DFT results

Calculations on Sc substituting for Hf (ScHf) in Hf<sub>2</sub>Ge (I4/mcm) (1 out of 16) with DFT (PBEsol) yield a substitution energy E<sub>sub</sub> of 0.26 eV.
With DFT (PBEsol), we obtain for the (1 0 0) Ga<sub>2</sub>AgSc<sub>2</sub> surface (P4/mbm) (13.4 Å thin film) a work function φ of 3.71 eV.
Calculations on Zn<sub>4</sub>NiY (P-6m2) with r2SCAN meta-GGA yield a DOS within ~0.4 eV of E<sub>F</sub> of 0.520 states/eV per atom.
Calculations on In substituting for Mg (InMg) in SnMgSb<sub>2</sub> (I-42d) (1 out of 10) with r2SCAN+rVV10 (remark: doubtful: it includes the strain energy of another functional's geometry) yield a substitution energy E<sub>sub</sub> of 0.78 eV.